Ba2Mg3Pt2 (C2/m), (110) surface, 4.0 Å film by DFT (PBEsol) → surface energy σ 0.71 J m-2
Hg2Zn3Se4Te (Cm), Al substituting for Hg (site 2 of 2), 1 in 6 by PBEsol+D3(BJ) (remark: doubtful: it includes the strain energy of another functional's geometry) → energy of substitution -0.84 eV
NiRuSc2 (#225), substitutional Lu impurity at the Sc site, 1 out of 16 by r2SCAN+SOC → DOS within ~0.4 eV of E_F 0.420 states/eV per atom
D019 PtCo3 (#194), (0001) slab, film thickness 4.1 Å by PBEsol+DMFT → max. long-lived d moment (PM state) 1.394 Bohr magnetons, max. instantaneous d moment 1.834 Bohr magnetons, quasiparticle mass enhancement factor m*/m_b 3.533
AlB2, (10-11) slab, t ≈ 10 Å, outermost Al atoms replaced with In by HSE06 hybrid DFT → calculated band gap E_g 0.00 eV
Al3CuPt2 (#123) by DFT (PBEsol) → optical reflectance for 589 nm light 63.44 %, RI at 589 nm 2.604, k (589 nm) 3.937, RI at 193 nm 1.847, k (193 nm) 1.982
Ga3In3SSe5, substitutional Zn impurity at the Ga site (next to 1 In, 2 S and 1 Se) in a sheet, 1 out of 9 by BEEF-vdW → net spin magnetisation per cell 1 Bohr magnetons, maximum local spin moment 0.153 Bohr magnetons
W4AlSe8 (F-43m), (001) surface, 10.1 Å film by r2SCAN+D3(BJ)+SOC → DOS within ~0.2 eV of E_F 0.368 states/eV per atom
Al2Ir2La (#129), (100) slab, film thickness 12.8 Å by DFT (PBEsol) → surface energy σ 1.68 J m-2
Cu2P (#225), (111) slab, film thickness 9.4 Å by BLYP → vacuum work function 4.28 eV
La2GeMoO8 (#82), neutral vacant Ge site, cell size N_atoms = 48 by HSE06 hybrid DFT → calculated largest energy gap near the Fermi level 2.415 eV, calculated energy separation between the highest filled and lowest empty states 2.415 eV, net spin magnetisation per cell 4 Bohr magnetons, maximum local spin moment 0.819 Bohr magnetons
MoZrTe4 (#8) by rVV10 → DOS within ~0.2 eV of E_F 0.672 states/eV per atom
Cu4Sr2GeAs3 (#115), neutral Ge on the As site (5-fold site), 30-site supercell, all Δμ = 0 relative to the elemental phases by DFT (PBEsol) → energy of formation 0.69 eV
AlMg2NaS4 (#121), (100) slab, film thickness 12.0 Å by HISS → valence band maximum below the vacuum level 7.11 eV
Mo8W3Nb (#65) by DFT (PBEsol) → ΔH_f -0.03 eV/atom
ZnIr3V2 (#123), neutral vacant vanadium site, cell size N_atoms = 24 by r2SCAN+SOC → DOS within ~0.4 eV of E_F 0.715 states/eV per atom
Pd3Ni7 (C2/m), neutral Ni vacancy (site 4 of 4), 30-atom cell by DFT (PBEsol) (remark: doubtful: the k-mesh, or the interpolation on it, may be too coarse) → net spin magnetisation per cell 16.78 Bohr magnetons
SnV8 (#139) by DFT (PBEsol) (remark: without LO-TO splitting) → top zone-centre optical mode 341 cm⁻¹
Al3PAs2 (#186), substitutional Si impurity at the As site (site 1 of 2), 1 out of 16 by DFT (PBEsol) (remark: doubtful: the moment doesn't fit the electron count, so bands are partly filled on this k-mesh) → calculated largest energy gap near the Fermi level 1.133 eV, calculated energy separation between the highest filled and lowest empty states 0.000 eV
CdZnMg2TeSe3 (#8) by r2SCAN meta-GGA → reciprocal of the direction-averaged inverse hole effective mass 0.496 m_e
ScSbTe (#62), (001) slab, film thickness 14.5 Å by HSE06 hybrid DFT → valence band maximum below the vacuum level 4.84 eV
Al2MoTi (#44), (010) slab, film thickness 8.4 Å by optB88-vdW → vacuum work function 4.41 eV
CuCaSb (#194), (11-20) slab, film thickness 4.4 Å by HSE03+SOC → calculated minimum direct energy gap 1.430 eV
ZnNi5Sc4 (#123), (110) slab, film thickness 8.8 Å by HSE06 hybrid DFT → calculated band gap E_g 0.00 eV
Al6Zr3HfSc2 (#44) by r2SCAN meta-GGA → DOS within ~0.4 eV of E_F 0.705 states/eV per atom, enthalpy of mixing ΔH_mix from the Imma end members ScZr2Al3 and ScHf2Al3 3.388 meV/atom
Cr2FeTe4 (#12), substitutional Bi impurity at the Te site (5-fold site), 1 out of 16 by r2SCAN meta-GGA (remark: doubtful) → energy of substitution 0.98 eV
La6SiP2S3 (#12), neutral vacant P site, 36-site supercell, all Δμ = 0 relative to the elemental phases by PET-MAD-S 1.6 (machine-learned potential) → energy of formation 4.36 eV
ReMoS3Se (#10), two-dimensional crystal, 3 monolayers by r2SCAN+D3(BJ) → cleavage energy 0.51 J m-2
NiAg7Au4In4 (P-43m) by HSE06 hybrid DFT (remark: doubtful: it includes the strain energy of another functional's geometry) → ΔH_f -0.07 eV/atom
As2OS2 (#1) by DFT-LDA → average electron effective mass 0.36 m_e
AlCaSiH (#156), (11-20) slab, film thickness 4.1 Å by DFT-LDA → conduction band minimum below the vacuum level 3.72 eV
WTa6Ti (#200), substitutional Mo impurity at the W site, 1 out of 4 by DFT (PBEsol) → DOS within ~0.4 eV of E_F 1.038 states/eV per atom